{"formula": "GST124", "case": "two-dimensional crystal, +0.5% in-plane uniaxial strain perpendicular to the shortest lattice vector", "xc": "HSE06@PBE", "remark": "doubtful", "ionization energy [eV]": 4.69}
{"formula": "HfSnSSe3", "case": "sheet, +3% biaxial strain in its plane", "xc": "DFT (PBEsol)", "remark": "doubtful", "ionization energy [eV]": 5.95}
{"formula": "Si3H", "case": "sheet, -2% biaxial strain in its plane", "xc": "BLYP", "ionization energy [eV]": 4.40}
{"formula": "indium(III) iodide", "case": "two-dimensional crystal", "xc": "DFT (r2SCAN)", "ionization energy [eV]": 6.69}
{"formula": "NbS2I2", "case": "sheet", "xc": "DFT (r2SCAN)", "ionization energy [eV]": 5.76}
{"formula": "ScGe2SbS5", "case": "sheet, +0.5% biaxial strain in its plane", "xc": "PBEsol+SOC", "remark": "doubtful", "ionization energy [eV]": 6.44}
{"formula": "tin selenide", "case": "two-dimensional crystal", "xc": "hybrid DFT (HSE06)", "ionization energy [eV]": 4.40}
{"formula": "SnPtSe4", "case": "two-dimensional crystal, +2% equibiaxial in-plane strain", "xc": "DFT (LDA)", "ionization energy [eV]": 5.77}
{"formula": "Sb2Te3", "case": "sheet", "xc": "hybrid DFT (HSE06)", "ionization energy [eV]": 5.29}
{"formula": "Hf4TiSe10", "case": "two-dimensional crystal, -1% equibiaxial in-plane strain", "xc": "DFT (PBEsol)", "ionization energy [eV]": 5.46}
{"formula": "zirconium disulfide", "case": "two-dimensional crystal, uniaxial strain of +2% parallel to the shortest primitive vector", "xc": "DFT (LDA)", "ionization energy [eV]": 6.48}
{"formula": "lead bromide", "case": "two-dimensional crystal", "xc": "DFT (PBEsol)", "ionization energy [eV]": 6.90}
{"formula": "lead chloride", "case": "two-dimensional crystal", "xc": "hybrid DFT (HSE06)", "ionization energy [eV]": 7.93}
{"formula": "AuAlSe2", "case": "two-dimensional crystal, +1.5% equibiaxial in-plane strain", "xc": "PBE0@PBE", "remark": "doubtful", "ionization energy [eV]": 6.18}
{"formula": "CdH2O2", "case": "two-dimensional crystal", "xc": "DFT (PBEsol)", "ionization energy [eV]": 4.31}
{"formula": "WSTe", "case": "two-dimensional crystal", "xc": "DFT (PBE)", "remark": "doubtful", "ionization energy [eV]": 4.29}
{"formula": "PtTe2", "case": "sheet", "xc": "AM05", "ionization energy [eV]": 4.75}
{"formula": "HfSn3Se6S2", "case": "two-dimensional crystal, -1.5% equibiaxial in-plane strain", "xc": "DFT (PBEsol)", "ionization energy [eV]": 5.92}
{"formula": "Pb2Sn2I7Br", "case": "sheet, +1% biaxial strain in its plane", "xc": "DFT (LDA)", "remark": "doubtful", "ionization energy [eV]": 6.43}
{"formula": "molybdenum diselenide", "case": "two-dimensional crystal, +0.5% in-plane uniaxial strain perpendicular to the shortest lattice vector", "xc": "DFT (PBE)", "ionization energy [eV]": 5.33}
{"formula": "InGaS2", "case": "sheet", "xc": "PBE+D3(BJ)", "remark": "doubtful", "ionization energy [eV]": 6.55}
{"formula": "SnGeO2", "case": "sheet, -1.2% uniaxial strain along a shortest lattice vector", "xc": "WC", "ionization energy [eV]": 5.41}
{"formula": "ScFeCl6", "case": "two-dimensional crystal", "xc": "DFT (PBE)", "ionization energy [eV]": 7.33}
{"formula": "BiSbI6", "case": "sheet", "xc": "DFT (PBEsol)", "ionization energy [eV]": 6.22}